Computed values

[r²SCAN] titanium indium nitride Ti3InN (No. 12), Pb_In, substituted fraction x = 1/6: DOS near E_F (about ±0.4 eV) = 0.627 states/eV per atom
[r²SCAN+rVV10] magnesium chromium fluoride MgCrF6 (No. 149): calculated widest gap in the density of states around E_F = 1.533 eV, calculated gap between the highest occupied and lowest unoccupied levels = 0.530 eV
[WC] intermetallic CaY2Au3 (101) (No. 123), 10.1 Å thin film: DOS near E_F (about ±0.2 eV) = 0.771 states/eV per atom
[r²SCAN] yttrium manganese gallium carbide YMn2Ga2C (No. 123), Y_i^0, periodic cell with 24 atoms: DOS near E_F (about ±0.4 eV) = 0.422 states/eV per atom, spin polarization around the Fermi energy = 14.69 %, total spin magnetic moment of the cell = 20.56 Bohr magnetons, largest local magnetic moment (spin contribution) = 2.745 Bohr magnetons
[GGA-PBEsol] cesium thallium manganese chloride Cs2TlMnCl6 (No. 225), (110) surface plane, 11.2 Å thin film: DOS near E_F (about ±0.2 eV) = 0.209 states/eV per atom, spin polarization around the Fermi energy = 100 %, largest local magnetic moment (spin contribution) = 4.139 Bohr magnetons
[GGA-PBEsol] hafnium titanium vanadium nitride Hf3Ti2VN6 (No. 156), Mo_V, substituted fraction x = 1/4: DOS near E_F (about ±0.4 eV) = 0.396 states/eV per atom
[WC] RuIrO4 (I41md): DOS near E_F (about ±0.4 eV) = 0.491 states/eV per atom
[HISS] intermetallic CaAu2In2 (100) (No. 139), 8.6 Å thin film: DOS near E_F (about ±0.2 eV) = 0.483 states/eV per atom
[GGA-PBEsol] scandium orthoaluminate perovskite (No. 62), Mn_Al, substituted fraction x = 1/8 (remark: doubtful): calculated widest gap in the density of states around E_F = 1.749 eV
[GGA-PBEsol] Rb2VSe5 (C2), (001) surface, 14.8 Å film (remark: not the ground state): surface energy per unit area = 0.19 J/m²
[rVV10] In3GaTeSe3 (Pmn21), neutral Ga interstitial, 32-atom cell, from the pure elements (remark: doubtful): E_form = 0.65 eV
[EAM (force field)] Cu7Al3 (C2/m): mean atomic volume = 12.2 Å³/atom
[r²SCAN+D3(BJ)-ATM] niobium ruthenium germanide NbRuGe (No. 187), Ru_Ge^0, 36-atom supercell, referenced to the pure elements (remark: doubtful): E_form = 1.95 eV
[r²SCAN] intermetallic MgMoPd6 (No. 123), Li_Pd (next to 4 Mo and 8 Pd), substituted fraction x = 1/24: DOS near E_F (about ±0.4 eV) = 0.541 states/eV per atom
[r²SCAN+SOC] intermetallic Ca3Pt4Zn7 (No. 2), Cd_Zn (next to 3 Pt and 5 Zn), substituted fraction x = 1/14: DOS near E_F (about ±0.4 eV) = 0.364 states/eV per atom
[r²SCAN] NiAs-type PtSn, Mn_Pt, with 25% manganese: DOS near E_F (about ±0.4 eV) = 0.380 states/eV per atom, spin polarization around the Fermi energy = 0.95 %, total spin magnetic moment of the cell = 3.423 Bohr magnetons, largest local magnetic moment (spin contribution) = 3.794 Bohr magnetons
[PET-OMAD-S (machine-learned potential)] hafnium osmium phosphide HfOsP (No. 157), Vac_Os^0, 27-atom supercell, referenced to the pure elements: E_form = 0.96 eV
[r²SCAN] intermetallic Zr5FePt2 (010) (No. 55), 10.3 Å thin film: DOS near E_F (about ±0.2 eV) = 0.868 states/eV per atom
[r²SCAN] Y3ScAl4 (P4/mmm), (110) surface, 12.4 Å film: surface energy per unit area = 1.19 J/m²
[HSE] barium niobium oxide Ba4Nb2O9 (No. 176) (remark: doubtful: it includes the strain energy of another functional's geometry): ΔH_f = -2.98 eV per atom
[MS-B86bl] auricupride (AuCu3): DOS near E_F (about ±0.4 eV) = 0.295 states/eV per atom
[MACE-MPA-0 (machine-learned potential)] hafnium titanium nitride HfTi2N (No. 65): Hill shear modulus = 73.15 GPa, Young's modulus (Voigt–Reuss–Hill average) = 188.3 GPa, Poisson's ratio (Hill) = 0.287, aggregate compressional wave velocity V_P = 5.536 km/s, transverse wave speed c_T in a polycrystalline solid = 3.026 km/s, Debye characteristic temperature from elastic data = 407.6 K
[HSE] magnesium zinc oxide Mg2ZnO3 (No. 65), (010) surface plane, 19.1 Å thin film: calculated direct band gap = 4.609 eV
[SevenNet-l3i5 (machine-learned potential)] monoclinic zirconium oxide (001) (No. 14), 5.2 Å thin film: surface energy per unit area = 1.00 J/m²; vs experiment: ZrO2 (monoclinic, P21/c): mean surface energy 3.4 J/m² (surface enthalpy, anhydrous surface, averaged over facets, calorimetry on nanoparticles)